silver indium diselenide (AgInSe2) in R-3m, (11-20) slab, d_slab = 9.9 Å by r2SCAN -> N(E) within ~0.2 eV of E_F 0.136 states/eV per atom